Simulation summary

At the LDA level, wurtzite GaN with Sr on 8.33% of the cation sites and Hf on 8.33% of the cation sites (stress-free, one quasi-random Ga40Sr4Hf4N48 cell) (remark: not checked against measurements) shows a longitudinal sound speed along c at open circuit of 6.84 km/s.